Computed values

Task: estimate the PET-OMat-S (machine-learned potential) result for tetragonal NiAuCuIn (P4_2/mmc).
Answer: cell volume per atom 15.2 Å^3/atom

Task: estimate the LAK result for cubic Mg2SnSe4 (Fd-3m).
Answer: cell volume per atom 25.4 Å^3/atom

Q: What does MACE-MPA-0 (machine-learned potential) give for trigonal Ce2AgAuSn2 (P3m1)?
A: The cell volume per atom is 25.3 Å^3/atom.

Task: estimate the GGA-PBEsol result for rhombohedral K3TeO3F3 (R3) (biaxially strained by +1.5% in the (0001) plane).
Answer: cell volume per atom 17.4 Å^3/atom